* gas-phase reaction Al(NMe2)(OH)2 → Al(OH)2 + NMe2: r2SCAN-D4//PBE0-D3(BJ) (remark: not checked against measurements) bond dissociation enthalpy at 298 K 353.2 kJ/mol
* gas-phase reaction InMeCl2 → InCl2 + Me: CCSD(T)//PBE0-D3(BJ) (remark: not checked against measurements) bond dissociation enthalpy at 298 K 263.1 kJ/mol
* the gas-phase reaction GeCl4(OH2) → GeCl4 + H2O: ωB97M(2)//PBE0-D3(BJ) (remark: not checked against measurements; a ligand is only loosely held) bond dissociation enthalpy at 298 K 5.4 kJ/mol
* gas-phase reaction WO2Br2 → WO2Br + Br: PBE0-D3(BJ) bond dissociation enthalpy at 298 K 381.9 kJ/mol, reaction entropy at 298 K and 1 bar 150 J/(mol K)